Calculated properties

Calculations on gaseous RhF(CO)3⁻ (doublet, anion of: tricarbonylfluororhodium) with ωB97X-D3(BJ) yield a largest C–Rh–F bond angle of 159 deg.